{"formula": "A15 Mo₃Pt", "sg": "Pm-3n", "case": "Pt-site Fe, 1 of 8 replaced", "xc": "GGA-PBEsol", "substitutional energy [eV]": 0.7}
{"formula": "CsLiHgSe₂", "sg": "Cmme", "case": "Hg-site Ga, 1 of 6 replaced", "xc": "r²SCAN", "substitutional energy [eV]": 0.7}
{"formula": "GaSi₃C₃N", "sg": "Pm", "case": "neutral C monovacancy (site 3 of 3), 32-site supercell", "xc": "HSE", "calculated maximum gap around the Fermi energy [eV]": 1.621, "calculated E_LUMO − E_HOMO [eV]": 1.536}
{"formula": "MoPO₄F", "sg": "C2/c", "xc": "WC", "electronic density of states near the Fermi level (within about 0.4 eV) [states/eV per atom]": 0.302, "degree of spin polarisation around EF [%]": 98.15, "highest spin magnetic moment among all atomic sites [Bohr magnetons]": 1.617}
{"formula": "La5Ru2", "sg": "P-1", "case": "Au substituting for Ru, 1 in 8", "xc": "BEEF-vdW", "electronic density of states near the Fermi level (within about 0.4 eV) [states/eV per atom]": 1.097}
{"formula": "Mg2SnZnO4", "sg": "Pm", "xc": "DFT-LDA", "remark": "doubtful: it includes the strain energy of another functional's geometry", "ΔHf [eV per atom]": -2.1}
{"formula": "Ca4AgCuN2", "sg": "Amm2", "xc": "HSE", "remark": "doubtful: it includes the strain energy of another functional's geometry", "ΔHf [eV per atom]": -0.5}
{"formula": "PdGa4Al", "sg": "I4/mcm", "case": "Cd substituting for Al, 25% Cd", "xc": "SCAN+rVV10", "remark": "doubtful", "electronic density of states near the Fermi level (within about 0.4 eV) [states/eV per atom]": 0.279}
{"formula": "TaW₃N₄ (11-20)", "sg": "P-6m2", "case": "7.2 Å thick", "xc": "r²SCAN+SOC", "electronic density of states near the Fermi level (within about 0.2 eV) [states/eV per atom]": 0.399}
{"formula": "Pt₃Cu", "sg": "R-3m", "xc": "optPBE-vdW", "remark": "doubtful: it includes the strain energy of another functional's geometry", "ΔHf [eV per atom]": -0.1}
{"formula": "InGa₇Te₃Se₅", "sg": "P3m1", "case": "Se-site P (site 3 of 5), 1 of 15 replaced", "xc": "r²SCAN+D3(BJ)", "cell parameter a [Å]": 3.913, "lattice constant c [Å]": 32.67, "⟨d⟩ from the doped site to its 3 NNs [Å]": 2.349, "volume change per atom [%]": -1.119}
{"formula": "BaCu₂HfSe₄ (001)", "sg": "I222", "case": "8.5 Å thick", "xc": "r²SCAN", "surface energy γ [J m⁻²]": 0.2}
{"formula": "Cd₄Zn₃S₄Se₃", "sg": "R3m", "case": "neutral interstitial Zn, 42-atom cell, μi = μi(pure element)", "xc": "GGA-PBEsol", "formation enthalpy [eV]": 2.2}
{"formula": "Ba3MgLa3Se8", "sg": "R-3m", "case": "neutral Ba vacancy, 30-atom cell, from the pure elements", "xc": "r²SCAN", "formation enthalpy [eV]": 2.6}
{"formula": "Ir₂PdGa₃ (110)", "sg": "P4/mmm", "case": "8.2 Å thick", "xc": "r²SCAN", "average distance from each atom to its closest neighbor [Å]": 2.569, "height difference between the highest and lowest nuclei in the film [Å]": 6.850, "closest atom–atom distance [Å]": 2.499}
{"formula": "FeNiB", "sg": "Pnma", "case": "B-site Ga, 12.5% Ga doping", "xc": "GGA-PBEsol", "cell parameter a [Å]": 5.472, "lattice constant b [Å]": 3.141, "lattice constant c [Å]": 6.422, "⟨d⟩ from the doped site to its 9 NNs [Å]": 2.349, "volume change per atom [%]": 4.743}